Calculated properties

According to r²SCAN+rVV10, KZnAsSe$_3$ (P2$_1$/m) has an energy of formation of -0.71 eV/atom. At the r²SCAN+rVV10 level, (NO$_2$)IrF$_6$ (Cmmm) shows an energy of formation of -1.27 eV/atom. At the r2SCAN meta-GGA level, TaCoPd (Cmcm) shows an energy of formation of -0.29 eV/atom. At the r²SCAN+rVV10 level, TaRu2Te6 (C2/m) shows an energy of formation of -0.29 eV/atom. According to r2SCAN meta-GGA, Sc4RhCu2Zn (R-3m) has an energy of formation of -0.50 eV/atom. At the r2SCAN meta-GGA level, Pd$_4$Cu$_4$Au$_3$ (Immm) shows an energy of formation of -0.10 eV/atom. At the r2SCAN meta-GGA level, NiRhZn$_4$ (C2/m) shows an energy of formation of -0.27 eV/atom. At the r²SCAN+U+rVV10 level, RbAgCrBr$_6$ (P312) shows an energy of formation of -0.93 eV/atom. According to r2SCAN meta-GGA, Y2Pd9Ag (P4/mmm) has an energy of formation of -0.58 eV/atom. At the r²SCAN+rVV10 level, CdAtBr (P2$_1$/m) shows an energy of formation of -0.77 eV/atom. At the r2SCAN meta-GGA level, Ta2IrGa3 (P63/mmc) shows an energy of formation of -0.41 eV/atom. At the r2SCAN meta-GGA level, ScIrGa (Pnma) shows an energy of formation of -0.94 eV/atom.